{"formula": "Dy2SrO4", "sg": "Pnma, #62", "xc": "r2SCAN", "isochoric specific heat at 298 K [J/(g K)]": 0.308}
{"formula": "LaCuFeO4(O2)", "sg": "P1", "xc": "r2SCAN+U", "isochoric specific heat at 298 K [J/(g K)]": 0.498}
{"formula": "MnAg2TeO6", "sg": "R3, #146", "xc": "r2SCAN+U", "isochoric specific heat at 298 K [J/(g K)]": 0.389}
{"formula": "Ba6SeS5", "sg": "C2/m, #12", "xc": "r2SCAN+rVV10", "isochoric specific heat at 298 K [J/(g K)]": 0.272}
{"formula": "yavapaiite-type BaGe(PO4)2", "sg": "C2/m", "xc": "r2SCAN", "isochoric specific heat at 298 K [J/(g K)]": 0.486}
{"formula": "YScO4", "sg": "Cm, #8", "xc": "r2SCAN", "isochoric specific heat at 298 K [J/(g K)]": 0.577}
{"formula": "MgTi2O10P2", "sg": "P21/c, #14", "xc": "r2SCAN", "isochoric specific heat at 298 K [J/(g K)]": 0.714}
{"formula": "Ca2SrF6", "sg": "I4/mmm, #139", "xc": "r2SCAN", "isochoric specific heat at 298 K [J/(g K)]": 0.705}
{"formula": "Zn2NF", "sg": "Pna21, #33", "xc": "r2SCAN", "isochoric specific heat at 298 K [J/(g K)]": 0.496}
{"formula": "CaSO4", "sg": "P6222, #180", "xc": "r2SCAN", "isochoric specific heat at 298 K [J/(g K)]": 0.723}
{"formula": "ZrCuSiAs-type MnLaAsO", "xc": "r2SCAN", "isochoric specific heat at 298 K [J/(g K)]": 0.317}
{"formula": "LaCu3Co4O12", "sg": "Im-3", "xc": "r2SCAN+U", "isochoric specific heat at 298 K [J/(g K)]": 0.469}
{"formula": "CuCeCsS3", "sg": "Cmcm, #63", "xc": "r2SCAN+rVV10", "isochoric specific heat at 298 K [J/(g K)]": 0.324}
{"formula": "NaPO3", "sg": "P-1", "xc": "r2SCAN", "isochoric specific heat at 298 K [J/(g K)]": 0.821}
{"formula": "Tl2AgI3", "sg": "R-3", "xc": "r2SCAN+rVV10", "isochoric specific heat at 298 K [J/(g K)]": 0.165}
{"formula": "Ba2SiS4", "sg": "P21/m, #11", "xc": "r2SCAN+rVV10", "isochoric specific heat at 298 K [J/(g K)]": 0.361}
{"formula": "MoSc3O6", "sg": "R-3, #148", "xc": "r2SCAN+U", "isochoric specific heat at 298 K [J/(g K)]": 0.580}
{"formula": "SnAg2F7", "sg": "C2/c, #15", "xc": "r2SCAN", "isochoric specific heat at 298 K [J/(g K)]": 0.464}
{"formula": "Cu2Ba3O5", "sg": "Immm, #71", "xc": "r2SCAN", "isochoric specific heat at 298 K [J/(g K)]": 0.357}
{"formula": "Sn3Se2S2", "sg": "C2/m, #12", "xc": "r2SCAN+rVV10", "isochoric specific heat at 298 K [J/(g K)]": 0.288}
{"formula": "NbTaCu6Se8", "sg": "F-43m, #216", "xc": "r2SCAN", "isochoric specific heat at 298 K [J/(g K)]": 0.293}
{"formula": "MgMn2(PO4)2", "sg": "P-1", "xc": "r2SCAN+U", "isochoric specific heat at 298 K [J/(g K)]": 0.672}
{"formula": "BaVO6As", "sg": "P21/c, #14", "xc": "r2SCAN", "isochoric specific heat at 298 K [J/(g K)]": 0.459}
{"formula": "Sr6CdZrB6O18", "sg": "R-3, #148", "xc": "r2SCAN", "isochoric specific heat at 298 K [J/(g K)]": 0.506}